{"compound": "decomposition of CH2CH* to CH2C* and H* on the Sc/Si-terminated (010) surface of ScSi indexed with c < a < b", "method": "harmonic transition-state theory on optB88-vdW//rev-vdW-DF2", "remark": "the same calculation in rev-vdW-DF2 missed its lab check on barriers", "log10(k_f/s⁻¹) at 200 °C": 4.8, "log10(k_f/s⁻¹) at 300 °C": 6.2, "log10(k_f/s⁻¹) at 400 °C": 7.2, "log10 of the reverse rate constant in s⁻¹ at 300 °C, per site at unit coverages": 6.2}
{"compound": "loss of one CH3C(CH2)CH3 ligand from Ta(CH3C(CH2)CH3)F4* to form TaF4* and CH3C(CH2)CH3* on aluminum-terminated Al3Ta(110)", "method": "harmonic transition-state theory on RPBE//rev-vdW-DF2", "remark": "the barrier may be too low, as DFT didn't follow the whole path", "log10(k_f/s⁻¹) at 200 °C": 3.9, "log10(k_f/s⁻¹) at 300 °C": 5.5, "log10(k_f/s⁻¹) at 400 °C": 6.7, "log10 of the reverse rate constant in s⁻¹ at 300 °C, per site at unit coverages": 2.7}
{"compound": "the reaction CH3CHC* → CH2CHC* + H* on Ru/Si-terminated CsCl-type RuSi(110)", "method": "harmonic transition-state theory on r2SCAN+rVV10//rev-vdW-DF2", "remark": "the same calculation in rev-vdW-DF2 missed its lab check on barriers", "log10(k_f/s⁻¹) at 200 °C": -1.3, "log10(k_f/s⁻¹) at 300 °C": 1.2, "log10(k_f/s⁻¹) at 400 °C": 3.0, "log10 of the reverse rate constant in s⁻¹ at 300 °C, per site at unit coverages": 3.7}
{"compound": "the reaction CH3CH2CH2* → CH3CHCH2* + H* on Si-terminated NbSi2(10-12)", "method": "harmonic transition-state theory on optB88-vdW//rev-vdW-DF2", "remark": "the same calculation in rev-vdW-DF2 missed its lab check on barriers", "log10(k_f/s⁻¹) at 200 °C": -1.5, "log10(k_f/s⁻¹) at 300 °C": 1.0, "log10(k_f/s⁻¹) at 400 °C": 2.8, "log10 of the reverse rate constant in s⁻¹ at 300 °C, per site at unit coverages": 2.9}
{"compound": "reaction Ir(CH2CHCH2)2* + O* → Ir(CH2CHCH2)* + CH2CH(CH2)O* on the Ir(111) surface", "method": "harmonic transition-state theory on rev-vdW-DF2", "remark": "this method missed its lab check on barriers; the barrier may be far too high, as the path may not begin at the reactant's lowest pose; only an estimate, as no saddle converged", "log10 of the site-normalized forward rate constant in s⁻¹ at unit coverages, 200 °C": -7.1, "log10 of the site-normalized forward rate constant in s⁻¹ at unit coverages, 300 °C": -3.6, "log10 of the site-normalized forward rate constant in s⁻¹ at unit coverages, 400 °C": -1.1, "log10 of the reverse rate constant in s⁻¹ at 300 °C, per site at unit coverages": -1.7}
{"compound": "AlH(CH3)2Cl* → Al(CH3)2Cl* + H* step on the Al-terminated γ-TiAl(110) slab", "method": "harmonic transition-state theory on RPBE//rev-vdW-DF2", "remark": "a bond is so stretched that an adsorbate may be little more than its pieces; the saddle has no imaginary mode on a rigid slab", "log10(k_f/s⁻¹) at 200 °C": 12.2, "log10(k_f/s⁻¹) at 300 °C": 12.2, "log10(k_f/s⁻¹) at 400 °C": 12.2}
{"compound": "fragmentation of adsorbed SiCl3OH into SiCl3 and OH adspecies on Si-terminated Mo3Si(110)", "method": "harmonic transition-state theory on r2SCAN+rVV10//rev-vdW-DF2", "remark": "the same calculation in rev-vdW-DF2 missed its lab check on barriers; the barrier may be too low, as DFT didn't follow the whole path; DFT didn't follow the whole path", "log10(k_f/s⁻¹) at 200 °C": 7.1, "log10(k_f/s⁻¹) at 300 °C": 8.0, "log10(k_f/s⁻¹) at 400 °C": 8.5, "log10 of the reverse rate constant in s⁻¹ at 300 °C, per site at unit coverages": 3.8, "log10 of the reactive sticking coefficient at 300 °C": -3.7}
{"compound": "the reaction cyclo[CH(SiI3)CHCHCHCH]* → (Cp)* + SiI3* on Co/Si-terminated CoSi(100)", "method": "harmonic transition-state theory on r2SCAN+rVV10//rev-vdW-DF2", "remark": "the same calculation in rev-vdW-DF2 missed its lab check on barriers; the slab's lower magnetic state isn't used", "log10(k_f/s⁻¹) at 200 °C": 4.9, "log10(k_f/s⁻¹) at 300 °C": 6.5, "log10(k_f/s⁻¹) at 400 °C": 7.6, "log10 of the reverse rate constant in s⁻¹ at 300 °C, per site at unit coverages": -6.2, "log10 of the reactive sticking coefficient at 300 °C": 0.0}
{"compound": "MoO2Br2(a) + AlH2(a) → AlH2Br(a) + MoO2Br(a) on a Mo(110) surface", "method": "harmonic transition-state theory on r2SCAN+rVV10//rev-vdW-DF2", "remark": "the same calculation in rev-vdW-DF2 missed its lab check on barriers; only an estimate, as no saddle converged", "log10 of the site-normalized forward rate constant in s⁻¹ at unit coverages, 200 °C": 3.4, "log10 of the site-normalized forward rate constant in s⁻¹ at unit coverages, 300 °C": 4.9, "log10 of the site-normalized forward rate constant in s⁻¹ at unit coverages, 400 °C": 6.0, "log10 of the reverse rate constant in s⁻¹ at 300 °C, per site at unit coverages": 6.7}
{"compound": "reaction CH2C* + O* → CHC* + OH* on the Ru(10-11) surface", "method": "harmonic transition-state theory on RPBE//rev-vdW-DF2", "log10 of the site-normalized forward rate constant in s⁻¹ at unit coverages, 200 °C": -0.3, "log10 of the site-normalized forward rate constant in s⁻¹ at unit coverages, 300 °C": 2.1, "log10 of the site-normalized forward rate constant in s⁻¹ at unit coverages, 400 °C": 3.7, "log10 of the reverse rate constant in s⁻¹ at 300 °C, per site at unit coverages": 5.0}
{"compound": "breakdown of RhCl(CO)* into RhCl* and CO* on an Rh(111) surface carrying a preadsorbed N layer of 6.0 atoms per nm²", "system": "slab cell with a surface area of 1.01 nm²", "method": "harmonic transition-state theory on rev-vdW-DF2", "remark": "this method missed its lab check on clean surfaces' barriers; the layer has a lower arrangement that the search missed; the barrier may be too high, as the path starts above the reactants' lowest state; the layer rearranges into a higher form than its reference, and a lower one may exist", "log10(k_f/s⁻¹) at 200 °C": 4.8, "log10(k_f/s⁻¹) at 300 °C": 6.1, "log10(k_f/s⁻¹) at 400 °C": 7.0, "log10 of the reverse rate constant in s⁻¹ at 300 °C, per site at unit coverages": 5.4}
{"compound": "reaction Hacac* → acac* + H* on Al/Sc-terminated Al3Sc(111)", "system": "Hacac: acetylacetone (enol), acac: acetylacetonate", "method": "harmonic transition-state theory on r2SCAN+rVV10//rev-vdW-DF2", "remark": "the same calculation in rev-vdW-DF2 missed its lab check on barriers", "log10(k_f/s⁻¹) at 200 °C": 9.3, "log10(k_f/s⁻¹) at 300 °C": 9.8, "log10(k_f/s⁻¹) at 400 °C": 10.2, "log10 of the reverse rate constant in s⁻¹ at 300 °C, per site at unit coverages": -2.2, "log10 of the reactive sticking coefficient at 300 °C": 0.0}
{"compound": "reaction Ir(cod)* → Ir(cyclo[CH2CH2CHCHCH2CHCHCH])* + H* on Al/Ir-terminated IrAl(110)", "system": "cod: 1,5-cyclooctadiene", "method": "harmonic transition-state theory on r2SCAN+rVV10//rev-vdW-DF2", "remark": "the same calculation in rev-vdW-DF2 missed its lab check on barriers", "log10(k_f/s⁻¹) at 200 °C": 2.8, "log10(k_f/s⁻¹) at 300 °C": 4.5, "log10(k_f/s⁻¹) at 400 °C": 5.7, "log10 of the reverse rate constant in s⁻¹ at 300 °C, per site at unit coverages": 3.4}
{"compound": "the reaction Si2H6* → 2 SiH3* on Si-terminated NiSi2(111) precovered with 3.3 acac per nm²", "system": "1.54 nm² cell, acac: acetylacetonate", "method": "harmonic transition-state theory on r2SCAN+rVV10//rev-vdW-DF2", "remark": "the same calculation in rev-vdW-DF2 missed its lab check on clean surfaces' barriers", "log10(k_f/s⁻¹) at 200 °C": -4.0, "log10(k_f/s⁻¹) at 300 °C": -1.5, "log10(k_f/s⁻¹) at 400 °C": 0.2, "log10 of the reverse rate constant in s⁻¹ at 300 °C, per site at unit coverages": -6.6, "log10 of the reactive sticking coefficient at 300 °C, neglecting site blocking by the layer": -14.1}
{"compound": "the reaction SiH3Cl* → SiH2Cl* + H* on Mo/Si-terminated tetragonal MoSi2(110)", "method": "harmonic transition-state theory on rev-vdW-DF2", "remark": "this method missed its lab check on barriers; it probably has a faster way to split", "log10(k_f/s⁻¹) at 200 °C": 11.9, "log10(k_f/s⁻¹) at 300 °C": 12.1, "log10(k_f/s⁻¹) at 400 °C": 12.2, "log10 of the reverse rate constant in s⁻¹ at 300 °C, per site at unit coverages": 12.3, "log10 of the reactive sticking coefficient at 300 °C": 0.0}
{"compound": "cleavage of hydrogen from surface-bound CH3NH, with CH2NH and H both staying adsorbed, on TaSi2(10-12) terminated by silicon", "method": "harmonic transition-state theory on r2SCAN+rVV10//rev-vdW-DF2", "remark": "the same calculation in rev-vdW-DF2 missed its lab check on barriers", "log10(k_f/s⁻¹) at 200 °C": -3.8, "log10(k_f/s⁻¹) at 300 °C": -0.9, "log10(k_f/s⁻¹) at 400 °C": 1.1}
{"compound": "*Mo(NH3)(OH) → *Mo(NH3) + *OH on β-Mo2N(001) (Mo/N-terminated)", "method": "harmonic transition-state theory on rev-vdW-DF2", "remark": "this method missed its lab check on barriers", "log10(k_f/s⁻¹) at 200 °C": 5.9, "log10(k_f/s⁻¹) at 300 °C": 7.2, "log10(k_f/s⁻¹) at 400 °C": 8.1, "log10 of the reverse rate constant in s⁻¹ at 300 °C, per site at unit coverages": 9.9}
{"compound": "SiCl3I* → SiCl2I* + Cl* on Si-terminated TiSi(210) (b < c < a)", "method": "harmonic transition-state theory on rev-vdW-DF2", "remark": "this method missed its lab check on barriers; DFT didn't follow the whole path", "log10(k_f/s⁻¹) at 200 °C": 9.9, "log10(k_f/s⁻¹) at 300 °C": 10.3, "log10(k_f/s⁻¹) at 400 °C": 10.7, "log10 of the reverse rate constant in s⁻¹ at 300 °C, per site at unit coverages": -5.8, "log10 of the reactive sticking coefficient at 300 °C": -0.1}
{"compound": "the reaction (CH3)3CNH2* → CH3C(CH3)CH3* + NH2* on N/Ti-terminated TiN(100)", "method": "harmonic transition-state theory on optB88-vdW//rev-vdW-DF2", "remark": "the same calculation in rev-vdW-DF2 missed its lab check on barriers", "log10(k_f/s⁻¹) at 200 °C": -1.9, "log10(k_f/s⁻¹) at 300 °C": 1.0, "log10(k_f/s⁻¹) at 400 °C": 3.0, "log10 of the reverse rate constant in s⁻¹ at 300 °C, per site at unit coverages": 1.6, "log10 of the reactive sticking coefficient at 300 °C": -6.3}
{"compound": "H-elimination step cyclo[CH2CH2CH2CH2CH]* → cyclo[CH2CH2CH2CHCH]* + H* on an Ni(111) slab", "method": "harmonic transition-state theory on rev-vdW-DF2", "remark": "this method missed its lab check on barriers", "log10(k_f/s⁻¹) at 200 °C": 12.6, "log10(k_f/s⁻¹) at 300 °C": 12.7, "log10(k_f/s⁻¹) at 400 °C": 12.8, "log10 of the reverse rate constant in s⁻¹ at 300 °C, per site at unit coverages": 7.7}
{"compound": "the reaction Al(C2H5)2Cl* → Al(C2H5)Cl* + C2H5* on Al/Co-terminated CoAl(110)", "method": "harmonic transition-state theory on r2SCAN+rVV10//rev-vdW-DF2", "remark": "the same calculation in rev-vdW-DF2 missed its lab check on barriers; the slab's lower magnetic state isn't used", "log10(k_f/s⁻¹) at 200 °C": 11.8, "log10(k_f/s⁻¹) at 300 °C": 11.9, "log10(k_f/s⁻¹) at 400 °C": 12.0, "log10 of the reverse rate constant in s⁻¹ at 300 °C, per site at unit coverages": 5.3, "log10 of the reactive sticking coefficient at 300 °C": 0.0}
{"compound": "Ta(NH3)F2* → Ta(NH2)(HF)F* on the N-terminated ε-TaN(10-11) surface", "method": "harmonic transition-state theory on rev-vdW-DF2", "remark": "this method missed its lab check on barriers; only an estimate, as no saddle converged; further bonds break past the saddle", "log10(k_f/s⁻¹) at 200 °C": -9.1, "log10(k_f/s⁻¹) at 300 °C": -5.3, "log10(k_f/s⁻¹) at 400 °C": -2.5, "log10 of the reverse rate constant in s⁻¹ at 300 °C": 3.8}
{"compound": "cleavage of hydrogen from surface-bound CH3CCH, with CH3CC and H both staying adsorbed, on CoSi2(111) terminated by silicon", "method": "harmonic transition-state theory on rev-vdW-DF2", "remark": "this method missed its lab check on barriers; a much lower path may exist", "log10(k_f/s⁻¹) at 200 °C": -2.7, "log10(k_f/s⁻¹) at 300 °C": 0.1, "log10(k_f/s⁻¹) at 400 °C": 2.2, "log10 of the reverse rate constant in s⁻¹ at 300 °C, per site at unit coverages": 5.8, "log10 of the reactive sticking coefficient at 300 °C": 0.0}
{"compound": "Al(CH3)2F(ads) → Al(CH3)F(ads) + CH3(ads) on mixed-terminated (Al/Ni) NiAl(110)", "method": "harmonic transition-state theory on RPBE//rev-vdW-DF2", "log10(k_f/s⁻¹) at 200 °C": 8.8, "log10(k_f/s⁻¹) at 300 °C": 9.5, "log10(k_f/s⁻¹) at 400 °C": 9.9, "log10 of the reverse rate constant in s⁻¹ at 300 °C, per site at unit coverages": 11.6, "log10 of the reactive sticking coefficient at 300 °C": -4.3}